DFT results

Q: What does harmonic transition-state theory on RPBE//rev-vdW-DF2 give for C–N bond scission of adsorbed CN to C* and N* on Mo(111)?
A: The log10 of the forward rate constant in s⁻¹ at 200 °C is 4.9, the log10 of the forward rate constant in s⁻¹ at 300 °C is 6.3, the log10 of the forward rate constant in s⁻¹ at 400 °C is 7.3 and the log10(k_rev/s⁻¹) at 300 °C, per site at unit coverages is 4.8.

Q: What does harmonic transition-state theory on rev-vdW-DF2 give for the decomposition of the OH adsorbate to H and O adatoms on mixed N/Ti-terminated TiN(100) (remark: this method missed its lab check on barriers)?
A: The log10 of the forward rate constant in s⁻¹ at 200 °C is 1.4, the log10 of the forward rate constant in s⁻¹ at 300 °C is 3.3, the log10 of the forward rate constant in s⁻¹ at 400 °C is 4.5 and the log10(k_rev/s⁻¹) at 300 °C, per site at unit coverages is 7.8.

Task: estimate the harmonic transition-state theory on r²SCAN+rVV10//rev-vdW-DF2 result for SiClF_ad → SiCl_ad + F_ad on RhSi(011) (MnP-type, Si-terminated, axes b < a < c) (remark: the same calculation in rev-vdW-DF2 missed its lab check on barriers).
Answer: log10 of the forward rate constant in s⁻¹ at 200 °C 7.1, log10 of the forward rate constant in s⁻¹ at 300 °C 8.1, log10 of the forward rate constant in s⁻¹ at 400 °C 8.8 and log10(k_rev/s⁻¹) at 300 °C, per site at unit coverages 8.5

Task: estimate the harmonic transition-state theory on r²SCAN+rVV10//rev-vdW-DF2 result for dissociation of adsorbed Ir(cyclo[CCHCHCHCH])(CO)2 into Ir(CO)2* and cyclo[CCHCHCHCH]* on Ir(111) (remark: the same calculation in rev-vdW-DF2 missed its lab check on barriers).
Answer: log10 of the forward rate constant in s⁻¹ at 200 °C 3.8, log10 of the forward rate constant in s⁻¹ at 300 °C 5.6, log10 of the forward rate constant in s⁻¹ at 400 °C 6.8 and log10(k_rev/s⁻¹) at 300 °C, per site at unit coverages 11.6

Q: What does harmonic transition-state theory on optB88-vdW//rev-vdW-DF2 give for the elementary step CHCHC(O)CHCC* + O* → CCHC(O)CHCC* + OH* on Rh(211) (remark: the same calculation in rev-vdW-DF2 missed its lab check on barriers)?
A: The lg(k_f/s⁻¹) at 200 °C, site-normalised, unit coverages is -0.5, the lg(k_f/s⁻¹) at 300 °C, site-normalised, unit coverages is 1.8, the lg(k_f/s⁻¹) at 400 °C, site-normalised, unit coverages is 3.4 and the log10(k_rev/s⁻¹) at 300 °C, per site at unit coverages is -1.5.

Task: estimate the harmonic transition-state theory on RPBE//rev-vdW-DF2 result for the dissociation step CHCHCHCCCH(a) → CHCHCHCC(a) + CH(a) on the Si-terminated (10-11) slab of hexagonal MoSi2.
Answer: log10 of the forward rate constant in s⁻¹ at 200 °C -1.9, log10 of the forward rate constant in s⁻¹ at 300 °C 0.8, log10 of the forward rate constant in s⁻¹ at 400 °C 2.7 and log10(k_rev/s⁻¹) at 300 °C, per site at unit coverages -0.1

Task: estimate the harmonic transition-state theory on rev-vdW-DF2 result for Al(CH2CHCH2)(CH3)* dissociation into Al(CH2CHCH2)* and CH3* on the Al/Rh-terminated RhAl(110) surface (remark: this method missed its lab check on barriers).
Answer: log10 of the forward rate constant in s⁻¹ at 200 °C 3.6, log10 of the forward rate constant in s⁻¹ at 300 °C 5.4, log10 of the forward rate constant in s⁻¹ at 400 °C 6.7 and log10(k_rev/s⁻¹) at 300 °C, per site at unit coverages 8.6

Task: estimate the harmonic transition-state theory on RPBE//rev-vdW-DF2 result for the dissociation of adsorbed SiHF3 into adsorbed SiHF2 and F on Ru(0001) (remark: the path may rise further; it probably has a faster way to split; only an estimate, as no saddle converged; the reactant is unbound in this method, so this means little).
Answer: log10 of the forward rate constant in s⁻¹ at 200 °C -0.4, log10 of the forward rate constant in s⁻¹ at 300 °C 1.7 and log10 of the forward rate constant in s⁻¹ at 400 °C 3.2